Calculated properties

formula; space group; theory; result
CuV6O15; P-1; hybrid DFT (HSE06); sizes of the largest moments within atomic spheres (V) 0.67 μB
K2Zr7Cl18; P-1; r2SCAN+rVV10; formation energy -2.10 eV per atom
Rb2CrU2S6; C2/m; r2SCAN+rVV10; "magnetisation 0.30 T; spin polarisation at Fermi level 100 %"
Mg6Pd2Cu; P-3m1; DFT (r2SCAN); "width of hyperbolic range 0.00 eV; mean interband ε2 from 800 to 2500 nm 20"
Zr3Rh2AuZn3; P-62m; DFT (r2SCAN); "nearest neighbours (Au–Zn) 2.61 Å; nearest neighbours (Rh–Zn) 2.67 Å; nearest neighbours (Zr–Rh) 2.78 Å"
Rh2VSn; I4/mmm; DFT (r2SCAN); magnetic moment 0.00 μB per atom
Ba2RhZn6; P-3m1; DFT (r2SCAN); "field gradient Vzz (Zn) -5.34 ×10²¹ V/m²; field gradient's asymmetry (Zn) 0.20; quadrupole coupling size (Zn) 15.7 MHz; highest NQR line (Zn) 4.69 MHz"
VCrIrAl; F-43m; DFT (r2SCAN); "mean Bader basin volume (V) 9.7 Å³; mean Bader basin volume (Cr) 12.4 Å³; mean Bader basin volume (Ir) 25.9 Å³; mean Bader basin volume (Al) 5.6 Å³"